With r²SCAN ΔSCF, we obtain for F on O's site next to Ge on Ga's site in beta-Ga2O3 (C2/m) (charge 0, on the O site with 3 Ga at 1.84 to 1.94 Å and the Ga site with 4 O at 1.84 to 1.87 Å, atom: Ge with 3 O at 1.84 to 1.91 Å and 1 Ga at 2.60 Å, part of the defect) (remark: such values missed their lab check) a Ge 2p XPS chemical shift vs. Ge on the Ga site (q = +1) of -1.87 eV, a Ge 2p initial-state CLS vs. Ge_Ga (q = +1) of -1.50 eV and a core-hole screening contribution to the Ge 2p binding-energy shift with respect to substitutional Ge_Ga with charge +1 of -0.37 eV.

Calculations on a Ge atom (bonded to 2 Si at 2.40 Å and 1 Ge at 2.58 Å; 2.1 Å from the defect's centre; 2.1 Å into the Si0.5Ge0.5 from the interface) at a Ge vacancy (charge 0; 0.7 Å into the Si0.5Ge0.5 from the interface) in a stack of pseudomorphic Si0.5Ge0.5 on Si(001) with HSE06 ΔSCF (remark: atoms' shifts narrowly missed their lab check; one small model of the interface; includes a wider rearrangement of the stack; atoms move off their sites) yield a Ge 2p XPS chemical shift relative to the average binding energy inside defect-free Si0.5Ge0.5 of -0.05 eV.